Simulation summary

Formula, Symmetry, Method, Remark, Magnetization M [μB/atom]
PrRu4Sb12, Im-3, r2SCAN, 4f moments left out, 0.00
MgTi2O2(PO4)2, P21/c, HSE06, -, 0.00
Rb2NaMoCl6, Fm-3m, r²SCAN+U+rVV10, -, 0.00
VHf7Cr8F48, No. 139, r²SCAN+U, the magnetic order is undecided, 0.04
AgHg2InTe4, I-4, r²SCAN+rVV10, -, 0.00
Rb2SHI, No. 11, r²SCAN+rVV10, -, 0.00
In6PtGe2O9, No. 225, r2SCAN, -, 0.00
Cu9Mg2La, No. 194, r2SCAN, -, 0.00
Co3Be5, Im-3m, r2SCAN, -, 0.00
Sr8Mn4SnGe7O4S24, Cm, r2SCAN, -, 0.00
SbTe3, P4/mmm, r²SCAN+rVV10, -, 0.00
Cd3Te2Se, No. 9, HSE06+D3, -, 0.00
Bi2OS2, P4/nmm, vdW-DF3-opt2, -, 0.00
BiInSeS2, Pnma, HSE06, -, 0.00
Mg8Cd16Zn7CrSe32, C2, r²SCAN+rVV10, the magnetic order is undecided, 0.06
ordered CdTe0.8S0.2, No. 160, r2SCAN, -, 0.00
rock-salt ZrC, No. 225, LDA, -, 0.00
Ni8TiSn7B16O48, No. 148, r²SCAN+U, the magnetic order is undecided, 0.00
α-B2O3, P3121, PBE0, -, 0.00
PbSi3Te4, No. 221, r²SCAN+rVV10, -, 0.00
VMn7Ba16O32, No. 8, r²SCANh, the magnetic order is undecided, 0.18
Hf15Ge16Bi, Cm, r2SCAN, -, 0.00
Co21Sc2B6, No. 225, r2SCAN, -, 1.00
NiRhSb6, C2/m, r²SCAN+rVV10, -, 0.00
Fe2Ca2Ge2N, No. 12, r2SCAN, -, 0.00
PbK16Si7Se8S16, No. 8, r²SCAN+rVV10, -, 0.00
CuSbS, No. 62, r2SCAN, -, 0.00
MoY2Te3O12, No. 62, HSE06+D3, -, 0.00
scheelite-type TcNaO4, -, r2SCAN, -, 0.00
Zr2Hg3In3, Pmmm, r²SCAN+rVV10, -, 0.00
PrCr2Al20, Fd-3m, r2SCAN, 4f moments left out, 0.14
CaC2-type YC2, -, r²SCAN+rVV10, -, 0.00